Computed values

1. amorphous C0.54Si0.36H0.1 (mass density 2.649 g cm⁻³): r²SCAN with HSE06's shift (remark: a learned potential made the glass; this method failed a lab check: refractive index) index of refraction (n) for 633 nm light 2.591
2. amorphous HfO2-SrO-Al2O3 (24.6 mol% SrO and 2.6 mol% Al2O3, balance HfO2): r²SCAN+rVV10 (remark: a learned potential made the glass) volumetric mass density 7.863 g/cm3, Young's modulus (Y) 110 GPa, average number of nearest neighbors per cation 6.33, bond length (mean) 2.225 Å, formation energy per atom -3.62 eV/atom
3. amorphous In57Sn28Al15 oxide: DFT (r2SCAN) (remark: a learned potential made the glass) zero-frequency dielectric constant 15.5
4. amorphous SiO2-Al2O3-TiO2-B2O3 (17 mol% TiO2, 8.5 mol% Al2O3 and 5.1 mol% B2O3, balance SiO2): r²SCAN with HSE06's shift (remark: a learned potential made the glass) theoretical optical band gap (Tauc) 4.49 eV, index of refraction (n) for 633 nm light 1.604
5. amorphous In2O3/Al2O3-doped ZnO (14.5 mol% In2O3 and 6 mol% Al2O3): DFT (r2SCAN) (remark: a learned potential made the glass) zero-frequency dielectric constant 13.1
6. amorphous SiO2-B2O3-P2O5 (22.7 mol% B2O3 and 7.1 mol% P2O5, balance SiO2): r²SCAN with HSE06's shift (remark: a learned potential made the glass) theoretical optical band gap (Tauc) 8.01 eV, index of refraction (n) for 633 nm light 1.461
7. amorphous Nb2O5-Ta2O5-TiO2 (31.9 mol% TiO2 and 17.6 mol% Ta2O5, balance Nb2O5): r²SCAN with HSE06's shift (remark: a learned potential made the glass) theoretical optical band gap (Tauc) 4.21 eV, index of refraction (n) for 633 nm light 2.141
8. amorphous HfO2-Ta2O5-Al2O3 (16.3 mol% Ta2O5 and 14.4 mol% Al2O3, balance HfO2): DFT (r2SCAN) (remark: a learned potential made the glass) zero-frequency dielectric constant 16.0
9. amorphous C50H34Si16 at 2.089 g/cm³: r²SCAN+rVV10 (remark: a learned potential made the glass) Young's modulus (Y) 139 GPa, mean coordination number (MCN) 3.63, bond length (mean) 1.726 Å, formation energy per atom 0.174 eV/atom, p 3.0 GPa
10. amorphous SiO2-B2O3-Na2O (16.7 mol% B2O3 and 16.7 mol% Na2O, balance SiO2): r²SCAN+rVV10 (remark: a learned potential made the glass) volumetric mass density 2.204 g/cm3, Young's modulus (Y) 44.8 GPa, average number of nearest neighbors per cation 4.05, bond length (mean) 1.831 Å, formation energy per atom -2.73 eV/atom
11. amorphous Si90Ca10 oxynitride with 17% N: DFT (r2SCAN) (remark: a learned potential made the glass) zero-frequency dielectric constant 5.52
12. amorphous S15Sb12Se54Si19: r²SCAN with HSE06's shift (remark: a learned potential made the glass) index of refraction (n) for 1550 nm light 2.386